First-principles data

Within HSE06 hybrid DFT, ordered Na₀.₅Li₀.₅ScF₄ in Cmmm, orthorhombic is found to have a calculated electronic band gap of 8.46 eV.
C₉H₁₂BNO₄ in P2₁, monoclinic was studied in r2SCAN+rVV10, where its calculated electronic band gap equals 4.02 eV.
Ba₂MgGa₂As₄ in C2/m, monoclinic was studied in HSE06 hybrid DFT, where its calculated electronic band gap equals 0.46 eV.
LiCoMnO₄ in Imma, orthorhombic was studied in HSE06 hybrid DFT, where its calculated electronic band gap equals 3.27 eV.